Computed values

- amorphous form of InGaZnO4, Zn atom (with a share of the trapped electrons; neighbours O at 1.94, 2.00 and 2.36 Å; nearest metal Ga at 2.42 Å; 1.54 Å from the defect) at an O vacancy (charge 0; the missing O was bonded to 1 Ga and 3 Zn; nearest metals Ga at 1.5 Å, Zn at 1.5 Å, Zn at 2.6 Å, Zn at 2.7 Å and Ga at 3.6 Å): r2SCAN meta-GGA (remark: not checked against measurements; a learned potential made the glass; with the core hole its sign may differ) Zn 1s XPS binding energy shift (initial-state approximation) referenced to the mean of all Zn sites in the defect-free film 0.97 eV, ΔEB(Zn 1s, initial state) with respect to the same site in the defect-free cell 0.59 eV
- a-Si3N4 with 4.3 NH2/nm² and 4.3 NH/nm², reaction Ru(cymene)(chd) → Ru(cymene)* + chd (Ru(cymene)(chd) = (1,3-cyclohexadiene)(p-cymene)ruthenium), 1.16 nm² cell: r2SCAN+rVV10 (remark: this method missed its lab check on barriers; a lower path may exist; its edge-sharing tetrahedra may be unusually reactive; one patch of a glass that a learned potential made; the slab has a lower form) surface reaction barrier starting from the adsorbed state 3.04 eV, ETS − E(separated reactants) 2.01 eV
- (101) surface of α-cristobalite SiO2 with a single-silanol density of 4.9 nm⁻², etch step (*O)3Hf(OH) + HF(g) + H2O(g) → (*O)3HfF + H2O(g) + H2O(g) (HF replacing OH, with H2O as the proton's relay; Hf in place of the reacting Si atom), 1.63 nm² cell: HSE06-D3(BJ)//r2SCAN+rVV10 with a ωB97M-V cluster correction (remark: not checked against measurements; a lower adsorbed state, with the proton already passed, may exist) ΔE_ads of the co-adsorbed reactant pair (negative if favorable) -1.68 eV
- MgCp2 adsorbed on bare Ru(0001), coverage 0.99 per nm², intact: rev-vdW-DF2 (remark: the same calculation in r2SCAN+rVV10 missed its lab check; partly dissociated, with a bond stretched by over 18%) adsorption energy (negative if bound) -2.58 eV
- superlattice of alternating rutile TiO2 and HfO2 layers in the (001) orientation, 1 and 1 cation planes in turn, stress-free, space group Cmm2, the ideal rutile cell's axes a ≤ b: r2SCAN+rVV10 (remark: not checked against measurements; undoped rutile TiO2 comes out much too soft) mean Ti polar displacement ⟨ua⟩ 0.000 angstrom, mean polar off-centring of titanium along the b axis 0.000 angstrom, average Ti polar off-centering along c 0.209 angstrom
- non-crystalline HfO2 with 6.7 surface OH groups per square nanometer, dimethylbis(methylcyclopentadienyl)hafnium adsorbed on a full inhibitor layer of aniline (bound by aniline + OH* → C6H6N* + H2O; 4.2 per nm²), 1.19 nm² cell: r2SCAN+rVV10 (remark: not checked against measurements; crowded by its periodic images; one patch of a glass that a learned potential made) molecular ΔE_ads (negative for binding) -0.71 eV
- amorphous In-Ga-Zn oxide (In:Ga:Zn = 2:1:2), O atom (bonded to 1 In, 1 Ga and 2 Zn; 2.86 Å from the defect) at an O vacancy holding one H (charge -1; as H on metal; the missing O was bonded to 1 In, 1 Ga and 1 Zn; nearest metals Ga at 1.8 Å, Zn at 2.0 Å, In at 2.5 Å, Zn at 3.0 Å and Zn at 3.3 Å): r2SCAN meta-GGA (remark: such values missed their lab check; a learned potential made the glass; it may ionize in a larger cell; metals trap two of the electrons, and in HSE06 such forms are almost never as stable as charge +1; includes a lasting rearrangement of the glass) ¹⁷O NMR quadrupolar coupling parameter C_Q -2.90 MHz, quadrupolar asymmetry parameter ηQ 0.81
- Si(CH3)2(ads) on Mo(110): r2SCAN+rVV10//rev-vdW-DF2 (remark: the same calculation in rev-vdW-DF2 missed its lab check) formation energy relative to CH4(g), SiH4(g) and H2(g) -0.77 eV
- N2 on TiN(111) with the next N layer replaced by a full layer of O, coverage 1.08 per nm², intact: r2SCAN+rVV10 (remark: not checked against measurements; an idealized termination) adsorption energy (negative if bound) -0.11 eV
- Si(100)-(2×1):F with one F per dimer Si atom, one impact of a neutral 15 eV Ar atom, incident along the normal, aimed at a point 0.1 Å from the highest Si atom, on a line that passes 0.59 Å from F 1.5 Å above the top and 0.10 Å from Si at the top, slab at 0 K, at the moment of the greatest force on the projectile: PBEsol on r2SCAN geometries (remark: not checked against measurements; one trajectory, not a mean) potential energy referenced to the undisturbed surface and a distant projectile 4.92 eV
- amorphous indium gallium zinc oxide (In:Ga:Zn = 2:3:1 in atomic ratio) with interstitial hydrogen, charge -1, as a hydroxyl whose O is bonded to Ga at 1.90 Å, In at 2.24 Å, In at 2.57 Å, with the next O 1.85 Å from H: r2SCAN meta-GGA (remark: a learned potential made the glass; this method's wavenumbers just missed their lab check) harmonic O–H stretch wavenumber 3285 1/cm, O-H bond length 0.989 angstrom, Bader charge on H 0.63 e
- Cu(hfac)(vtms) adsorbed on Al-terminated θ-CuAl2(001), hfac: hexafluoroacetylacetonate, vtms: vinyltrimethylsilane, SiC5H12: r2SCAN+rVV10//rev-vdW-DF2 (remark: the same calculation in rev-vdW-DF2 missed its lab check) adsorption energy E_ads (negative = bound) -3.55 eV, formation energy (against Cu(s), CH4(g), SiH4(g), H2O(g), HF(g) and H2(g)) 10.48 eV
- gaseous RhCl2, name: rhodium dichloride: ωB97M-V//ωB97X-D3(BJ) ground-state 2S + 1 value 4
- the reaction SiI3OC(CH3)(CHC(CH3)(O))* → SiI2OC(CH3)(CHC(CH3)(O))* + I* on Si-terminated PtSi(011) (axes b < a < c): harmonic transition-state theory on r2SCAN+rVV10//rev-vdW-DF2 (remark: the same calculation in rev-vdW-DF2 missed its lab check on barriers; the barrier may be too low, as DFT didn't follow the whole path) 300 °C reverse rate constant per site at unit coverages, log10(k/s⁻¹) -3.0, common logarithm of the reaction probability per molecule striking the surface from the gas at 300 °C 0.0
- gas-phase dissociative electron attachment e⁻ + Hf(NEt2)4 → Hf(NEt2)3 + NEt2⁻: B2GP-PLYP-D3(BJ)//ωB97X-D3(BJ) (remark: not checked against measurements) reaction threshold energy from thermochemistry at 0 K 3.53 eV
- OSG (SiCOH) with a Si-CH2-Si to Si-O-Si ratio of 1:3 (Si32C16O48H32 cell), reaction Si-C + HF → Si-F + H-C of one molecule with one Si-C bond, at one 1.87 Å bond picked for a low product, with the attacked Si bonded to 2 O and 2 C, and the leaving C to 2 H and 2 Si at angles of 107°, 111° and 116° to the bond: r2SCAN on r2SCAN+rVV10 geometries (remark: not checked against measurements; the glass is a bond-switching model) energy of the pre-reaction complex relative to the gas-phase molecule and the bare glass -0.41 eV
- H2O impurity (one molecule, intact or as two OH) in amorphous 4:2:3 In-Ga-Zn oxide, charge 0, as two hydroxyls, with O bonded to Zn at 2.12 Å, In at 2.18 Å, In at 2.21 Å, and O bonded to In at 2.19 Å, In at 2.25 Å, In at 2.43 Å: r2SCAN meta-GGA (remark: a learned potential made the glass) wavenumber of the highest harmonic normal mode of the defect in a frozen host 3454 1/cm, mean atoms-in-molecules (AIM) charge of that oxygen -1.29 e
- gas-phase dissociative ionization e⁻ + Ru(chd)(CO)3 → Ru(chd)(CO)2⁺ + CO + 2 e⁻, chd: 1,3-cyclohexadiene: ωB97M-V//ωB97X-D3(BJ) (remark: not checked against measurements; far from the other functionals) reaction threshold energy from thermochemistry at 0 K 8.31 eV
- O-deficient site (V_O) with added H close to the a-Al2O3/a-InGaZnO4 interface, 2.4 Å into the amorphous InGaZnO4 from interface 1: HSE06 hybrid DFT (remark: one site in one model) net spin polarization N↑ − N↓ in charge state +1 0.00 Bohr magnetons, d(H–Ga), shortest bond of the H atom, q = +1 1.641 angstrom, IAO charge on the hydrogen atom (q = +1) -0.25 e
- ferroelectric t-PbTiO3(001) (P4mm) between (001)-oriented platinum plates with no voltage across them, 17 cation planes thick, ending in TiO2, fcc Pt strained to fit the film, abrupt single-domain model, with Hf in place of all the outermost cations at its top interface, polarized toward the top interface: r2SCAN+rVV10 (remark: not checked against measurements) top-interface n-type SBH change from its stoichiometric value 1.38 eV